First-principles data

corundum-type Ga2O3, substitutional Ti impurity at the Ga site (TiGa) by HSE06 → d_min(Ti–O), q = +1 1.86 Å, distance of the Ti atom from the lattice site, charge +1 0.00 Å, d_min(Ti–O), q = 0 1.94 Å, distance of the Ti atom from the lattice site, charge 0 0.05 Å
ferroelectric LiTaO3 (R3c), Ti on Ta's site by DD-RSH-CAM (remark: this charge state isn't settled) → d_min(Ti–O), q = -2 1.94 Å, distance of the Ti atom from the lattice site, charge -2 0.06 Å
rutile GeO2 (P42/mnm), Ti on Ge's site by HSE06 → d_min(Ti–O), q = 0 1.92 Å, distance of the Ti atom from the lattice site, charge 0 0.00 Å, d_min(Ti–O), q = -1 1.98 Å, distance of the Ti atom from the lattice site, charge -1 0.00 Å
ZrPbO3 (Pbam, no. 55), substitutional Ti impurity at the Zr site (TiZr) by DD-RSH-CAM (remark: this charge state isn't settled) → d_min(Ti–O), q = +2 1.79 Å, distance of the Ti atom from the lattice site, charge +2 0.19 Å, d_min(Ti–O), q = 0 1.79 Å, distance of the Ti atom from the lattice site, charge 0 0.16 Å, d_min(Ti–O), q = -1 1.96 Å, distance of the Ti atom from the lattice site, charge -1 0.04 Å
hafnon (HfSiO4), substitutional Ti impurity at the Si site (TiSi) by DD-RSH-CAM → d_min(Ti–O), q = -2 1.92 Å, distance of the Ti atom from the lattice site, charge -2 0.01 Å
monoclinic HfO2 (P21/c), interstitial Ti by HSE06 → d_min(Ti–O), q = -2 2.07 Å
alpha-Al2O3 (R-3c), interstitial Ti by r²SCAN (remark: this charge state isn't settled) → d_min(Ti–O), q = +2 2.02 Å, d_min(Ti–O), q = +1 2.08 Å
HfZrO4 (P21), Ti on Hf's site, an ordered alloy by HSE06 → d_min(Ti–O), q = -2 2.15 Å, distance of the Ti atom from the lattice site, charge -2 0.06 Å
zircon-type ZrSiO4, substitutional Ti impurity at the Zr site (TiZr) by DD-RSH-CAM (remark: this charge state isn't settled) → d_min(Ti–O), q = +2 1.88 Å, distance of the Ti atom from the lattice site, charge +2 0.35 Å, d_min(Ti–O), q = 0 2.05 Å, distance of the Ti atom from the lattice site, charge 0 0.00 Å, d_min(Ti–O), q = -1 2.15 Å, distance of the Ti atom from the lattice site, charge -1 0.00 Å
ferroelectric orthorhombic ZrO2, Ti interstitial (Ti_i) by HSE06 → d_min(Ti–O), q = +4 1.88 Å, d_min(Ti–O), q = +3 1.91 Å, d_min(Ti–O), q = +2 1.93 Å, d_min(Ti–O), q = +1 1.95 Å, d_min(Ti–O), q = 0 2.03 Å